First-principles data

Cu [Fm-3m], freestanding nanowire (growth direction [111], diameter 0.99 nm), 42 atoms in one repeat length by RPBE on rescaled r2SCAN geometries → density of states at the Fermi level 0.266 states/(eV atom)
amorphous SiO2 with 4.1 OH per nm², inhibitor layer of HCOOH (bound by HCOOH + OH* → CHO2* + H2O), 1.45 nm² cell by rev-vdW-DF2//r2SCAN+rVV10 (remark: r2SCAN+rVV10 missed its lab check on layers' densities and losses; one patch of a glass that a learned potential made; the full layer is unfavourable at 200 °C and 100 Pa; the slab has a lower form) → saturation coverage (until sites run out or further molecules gain over 0.6 eV less than the first) 4.1 molecules per nm²